Simulation summary

compound, case, theory, remark, result
"antipolar o-HfO₂ (001) film (Pbca, freestanding, 4 cation layers thick)", "indexed on a 10.0 × 5.2 × 5.0 Å cell, bare", r2SCAN+rVV10, not checked against measurements, mean effective coordination number CN_eff for cation plane 1 from the top surface and its counterpart from the bottom surface 5.4; mean effective coordination number CN_eff for cation plane 2 from the top surface and its counterpart from the bottom surface 6.6
a free-standing (111) film of 8 cation layers cut from monoclinic (P21/c) ZrO2, with 4 H2O taken up on each face per 49 Å² cell, r2SCAN+rVV10, not checked against measurements, mean effective coordination number CN_eff for cation plane 1 from the top surface and its counterpart from the bottom surface 6.7; mean effective coordination number CN_eff for cation plane 2 from the top surface and its counterpart from the bottom surface 6.7; mean effective coordination number CN_eff for cation plane 3 from the top surface and its counterpart from the bottom surface 6.7; mean effective coordination number CN_eff for cation plane 4 from the top surface and its counterpart from the bottom surface 6.7
"substrate-free Hf₀.₅Zr₀.₅O₂ film with a thickness of 6 cation layers, cut parallel to the (100) plane of the polar Pca21 crystal", "polar axis c, Hf and Zr in alternate planes, with 2 H2O taken up on each face per 26 Å² cell", r2SCAN+rVV10, not checked against measurements, "eff. coordination no., cation layer 1 from the positive-polarization side 6.6; eff. coordination no., cation layer 2 from the positive-polarization side 6.7; eff. coordination no., cation layer 3 from the positive-polarization side 6.8; eff. coordination no., cation layer 4 from the positive-polarization side 6.8; eff. coordination no., cation layer 5 from the positive-polarization side 6.8; eff. coordination no., cation layer 6 from the positive-polarization side 6.8"